DFT results

Q: What does GW (G0W0 from PBEsol) give for cadmium mercury telluride (Cd3HgTe4) in Pm?
A: The computed VBM–CBM gap is 0.74 eV.
Experimentally, Cd0.75Hg0.25Te (alloy, F-43m) has an optical gap of 1.15 eV (film, electrodeposited as x = 0.72, annealed at 300 C with Hg loss, optical absorption).

Q: What does DFT-r2SCAN give for the Nb-Rh compound NbRh3 in Pm-3m (biaxial ε∥ = +3%, (110) plane)?
A: The lowest zone-centre optic mode frequency (negative when imaginary) is 99.72 1/cm.

Task: estimate the DFT-HSE06 result for Mg3Zn3S2Se4 in Cm.
Answer: effective mass of electrons 0.19 m_0

Q: What does EV93 give for NaMgBN2 in I-4m2?
A: The effective mass of electrons is 0.48 m_0.

Task: estimate the DFT-PBEsol result for WNi2 in Immm (-2% biaxial strain in the (001) plane).
Answer: atomic volume 11.7 Å³/atom

Q: What does DFT-PBEsol give for InAl2As2Bi in P3m1?
A: The shear modulus (VRH average) is 26.57 GPa, the Young's modulus (Voigt–Reuss–Hill average) is 68.60 GPa, the C11 is 94.54 GPa, the C12 is 38.28 GPa, the C13 is 30.16 GPa and the C33 is 106.0 GPa.

Q: What does BLYP give for the Ni-Au-Sn compound Ni2AuSn2 in P3m1?
A: The atomic volume is 19.1 Å³/atom.

Task: estimate the DFT-HSE06 result for iron tetraboride in Immm.
Answer: density of states within about 0.2 eV of the Fermi energy 0.117 states/eV per atom

Q: What does DFT-r2SCAN give for Zr2RhP in Amm2?
A: The ρ_calc is 7.401 g/cm3, the average distance from each atom to its closest neighbor is 2.612 Å, the lattice parameter along the a axis is 3.840 Å, the cell length b is 3.619 Å, the c-axis lattice parameter is 10.21 Å and the average Rh-site bond length (2 nearest neighbors) is 2.512 Å.

Q: What does vdW-DF-cx give for La2YLuPSbBi2 in Pm?
A: The computed VBM–CBM gap is 0.00 eV.

Task: estimate the PET-OMAD-S (machine-learned potential) result for Cd4Hg2S3Se3 in Cm.
Answer: shear modulus (VRH average) 14.84 GPa, Young's modulus (Voigt–Reuss–Hill average) 40.81 GPa, ω_max(Γ) of the simulation cell 281.9 1/cm, Voigt-Reuss-Hill Poisson ratio ν_VRH 0.375, polycrystalline longitudinal sound velocity 3.466 km/s and polycrystalline shear wave velocity 1.552 km/s

Task: estimate the PET-OMAD-S+D3(BJ) (machine-learned potential) result for HfZr2S2Se4 in P3m1 (biaxial ε∥ = +1.5%, (0001) plane).
Answer: E(ε) − E(0) 4.030 meV atom⁻¹ and mean biaxial stress (tension positive) 1.919 GPa